Simulation summary

4H-silicon carbide, H–Cl complex (Hᵢ–Cl_C), 4H polytype, charge +1, C1 symmetry, atom: the defect's H, with 1 Si as neighbours | r²SCAN | on-site force constant along the stiffest axis (all other atoms fixed): 19.3 eV/Å² | middle eigenvalue of the on-site force-constant matrix with all other atoms held fixed: 6.97 eV/Å² | on-site force constant along the softest direction (all other atoms fixed): 6.03 eV/Å² | harmonic ZPE(H) − ZPE(D): 89 meV
diamond cubic silicon, C–Ga complex (Cᵢ–Ga_Si), charge -1, Cs symmetry, atom: the defect's C, with 3 Si as neighbours | r²SCAN | on-site force constant along the stiffest axis (all other atoms fixed): 42.7 eV/Å² | middle eigenvalue of the on-site force-constant matrix with all other atoms held fixed: 21.3 eV/Å² | on-site force constant along the softest direction (all other atoms fixed): 1.52 eV/Å²